{"formula": "zinc sulfide (ZnS)", "sg": "P3m1", "case": "+2.4% biaxial strain in the (0001) plane", "xc": "Stillinger-Weber (force field)", "energy relative to the unstrained cell [meV/atom]": 6.617, "mean in-plane stress, positive in tension [GPa]": 2.320}
{"formula": "Sn2CuAu", "sg": "Pnnm", "case": "+2% uniaxial strain along [001], other dimensions held", "xc": "CHGNet 0.3.0 (machine-learned potential)", "energy relative to the unstrained cell [meV/atom]": 1.986, "uniaxial stress, positive in tension [GPa]": 1.408}
{"formula": "ordered PbS0.5Te0.5", "sg": "Pmm2", "case": "+3% biaxial strain in the (100) plane, other dimensions held", "xc": "MACE-MPA-0 (machine-learned potential)", "energy relative to the unstrained cell [meV/atom]": 11.72, "mean in-plane stress, positive in tension [GPa]": 1.770}
{"formula": "ordered KCl0.5Br0.5", "sg": "R-3m", "case": "+3% uniaxial strain along [11-20], other dimensions held", "xc": "PBE", "energy relative to the unstrained cell [meV/atom]": 1.346, "uniaxial stress, positive in tension [GPa]": 0.711}
{"formula": "TiWO4", "sg": "Cmmm", "case": "+1% biaxial strain in the (010) plane", "xc": "PET-OMat-S (machine-learned potential)", "remark": "doubtful: it relaxed to a cell whose proportions differ from the given one's by over 8%", "energy relative to the unstrained cell [meV/atom]": 3.461, "mean in-plane stress, positive in tension [GPa]": 4.597}
{"formula": "anatase titanium dioxide", "sg": "I41/amd", "case": "-0.5% biaxial strain in the (110) plane", "xc": "RPBE", "energy relative to the unstrained cell [meV/atom]": 0.366, "mean in-plane stress, positive in tension [GPa]": -0.997}
{"formula": "B2 TlMg", "sg": "Pm-3m", "case": "-0.75% biaxial strain in the (001) plane", "xc": "PET-MAD-S 1.6 (machine-learned potential)", "energy relative to the unstrained cell [meV/atom]": 0.054, "mean in-plane stress, positive in tension [GPa]": -0.066}
{"formula": "ZrHf2Se6", "sg": "P-3m1", "case": "+2.4% biaxial strain in the (0001) plane", "xc": "PBE+D3(BJ)", "energy relative to the unstrained cell [meV/atom]": 11.12, "mean in-plane stress, positive in tension [GPa]": 3.012}
{"formula": "NiRuHf2", "sg": "P4/mmm", "case": "+2% biaxial strain in the (001) plane, other dimensions held", "xc": "PET-OMAD-S (machine-learned potential)", "energy relative to the unstrained cell [meV/atom]": 14.81, "mean in-plane stress, positive in tension [GPa]": 7.059}
{"formula": "ZnCdGeO4", "sg": "Imma", "case": "+1.5% biaxial strain in the (010) plane", "xc": "PBEsol", "energy relative to the unstrained cell [meV/atom]": 3.656, "mean in-plane stress, positive in tension [GPa]": 3.525}
{"formula": "In3Sc3YN7", "sg": "I4mm", "case": "+1.8% shear strain between [110] and [001]", "xc": "PBE", "energy relative to the unstrained cell [meV/atom]": 1.625, "shear stress [GPa]": 2.281}
{"formula": "SnPbCs2Br6", "sg": "P4/mmm", "case": "+1.2% biaxial strain in the (110) plane", "xc": "PET-OMat-S (machine-learned potential)", "energy relative to the unstrained cell [meV/atom]": 1.078, "mean in-plane stress, positive in tension [GPa]": 0.341}